First-principles data

Within DFT-r2SCAN, cubic LiPd2Sn [#225] (r2SCAN lattice parameters and atomic positions) (remark: the lattice has imaginary phonons at 295 K in one or more functionals) is found to have a ballistic-limit conductance per cross-sectional area, current crossing the (001) plane of 0.908 ×10¹⁵ S/m², a ballistic-limit conductance per cross-sectional area, current crossing the (110) plane of 0.899 ×10¹⁵ S/m² and a ballistic-limit conductance per cross-sectional area, current crossing the (111) plane of 0.917 ×10¹⁵ S/m².
Within r2SCAN with HSE06 band edges, interstitial Al in rhombohedral LN [#161] (chemical potentials referenced to the elemental phases) (remark: a lower state may be missing; the guest may have taken a host atom's site; not checked against measurements) is found to have a formation energy (E_F = E_g/2) of -5.74 eV and a defect charge state q (E_F at midgap) of 3 e.